1. Σ3 [1-10] (55-7)/(-1-13) ATGB in rocksalt MgO: DFT-r2SCAN (remark: not checked against measurements) W_sep 2.55 J m⁻²
2. a free-standing (101) film of 6 cation layers cut from tetragonal (P42/nmc) Hf0.5Zr0.5O2, indexed on a 3.6 × 3.6 × 5.2 Å cell, Hf and Zr in alternate planes, bare, doped with 2 N for O and 1 O vacancy per 45 Å² cell, dopants in the second cation layer: PBEsol on r2SCAN+rVV10 geometries (remark: not checked against measurements; the doped film is only metastable) nitrogen incorporation energy with uptake of NH3 and release of H2O 2.094 eV per N, doping-induced shift of the dopant-side vacuum level relative to the far-side vacuum level -0.95 eV
3. bare (110)-oriented tungsten surface, ordered monolayer of the alkyne C14H26 (R-C≡CH → RCC* + ½ H2, R = dodecyl), surface density 3.54 molecules per nm², 1 in each cell: rev-vdW-DF2 (remark: not checked against measurements) energy of reaction per attached molecule starting from the unfunctionalised substrate and the gas (negative if downhill) -4.80 eV, ΔE_rxn per unit area (vs uncoated surface + gas, negative if exothermic) -17.0 eV/nm², substrate workfunction (WF) before SAM deposition 5.07 eV
4. OH- and NH-terminated β-Si3N4(0001) (6.0 OH/nm², 6.0 NH/nm²), reaction Ru(acac)2(CO)2 → Ru(acac)2(CO)* + CO (Ru(acac)2(CO)2 = bis(acetylacetonato)dicarbonylruthenium), A = 1.50 nm², P = 10 Pa: transition-state theory on ωB97M-V//r2SCAN+rVV10 (remark: r2SCAN+rVV10 missed its lab check on sticking probabilities; a lower path may exist; the saddle may be that of another motion; the slab has a lower form; with estimated vibrations) log10 of the site-normalized net reaction rate in s⁻¹ at 150 °C, with competing channels neglected -13.0, log10 of the site-normalized net reaction rate in s⁻¹ at 250 °C, with competing channels neglected -11.0, log10 of the site-normalized net reaction rate in s⁻¹ at 350 °C, with competing channels neglected -9.7, log10 of the site-normalized net reaction rate in s⁻¹ at 450 °C, with competing channels neglected -8.6
5. Si adatom on Ni/Si-terminated fluorite NiSi2(331), ideal surface with the energetically preferred termination: RPBE + transition-state theory with r2SCAN vibrations (remark: the same calculation in r2SCAN missed its lab check on pure metals' adatoms; this ideal face wouldn't be stable in equilibrium) log10 of the defect diffusion coefficient in cm²/s at 300 °C perpendicular to [-110] -7.9
6. bare Ru(0001), tetrakis(tert-butoxo)hafnium adsorbed on a full inhibitor layer of acetic acid (bound by AcOH → C2H3O2* + ½ H2; 7.6 per nm²), less one molecule per cell,, 1.57 nm² cell, gas at 10 Pa: transition-state theory on optB88-vdW//r2SCAN+rVV10 (remark: not checked against measurements; with estimated vibrations) log10 of the equilibrium fractional coverage of the molecular (non-dissociated) precursor state at 250 °C, ignoring its reactions -8.2
7. the reaction Ir(MeCp)(chd)* → Ir(cyclo[C(CH2)CHCHCHCH])(chd)* + H* on Ir(111) precovered with 3.7 NH per nm², 1.61 nm² cell, chd: 1,3-cyclohexadiene: rev-vdW-DF2 (remark: this method missed its lab check on clean surfaces' barriers; the search may have missed a lower arrangement of the layer) reaction barrier measured from the adsorbed reactant 1.11 eV
8. [Cu(H2O)6]²⁺(aq) + Br⁻(aq) ⇌ [CuBr(H2O)4]⁺(aq) + 2 H2O: ωB97M-V/SMD//B3LYP-D4 with no outer waters (remark: this method missed its lab check; the method's mean absolute error on like measurements is 8.1 log units) log10 of the stability constant at 25 °C 9.1, standard Gibbs free energy change for the reaction at 25 °C -51.8 kJ mol⁻¹
9. H-covered Si(001)-2×1, loss peak (mostly the Si-H stretch of SiH2 bonded to two Si; the lower in wavenumber of 2 such) in the infrared difference spectrum (after less before, reacting groups only, field normal to the surface, 20 cm-1 line width) of the step H* + H* → H2(g) (with both atoms from the first of two neighbouring top atoms that aren't dimerised (SiH-H and SiH-H); each site atom also has an outer H), 2.4 nm² cell: r2SCAN+rVV10 (remark: the product may have lower forms) harmonic vibrational wavenumber ν̃ 2154 cm⁻¹
10. elementary step CH* → C* + H* on CoAl(110) (Al/Co-terminated): rev-vdW-DF2 (remark: not checked against measurements) reaction energy at infinite separation of the adsorbed species 0.03 eV
11. 2H-tungsten(IV) sulfide, Ru dopant on a W site: DD-RSH-CAM (remark: a lower state may be missing) lowest value of q among the stable charge states -1 e
12. beta-gallium sesquioxide [No. 12], Mg–C defect pair (Mg(Ga)–C(O)), defect charge +2, Ga site with CN = 6 and O site with CN = 3, C1 point symmetry: HSE06 at r2SCAN's lattice average distance between the defect C atom and 2 neighboring O atoms 1.385 Å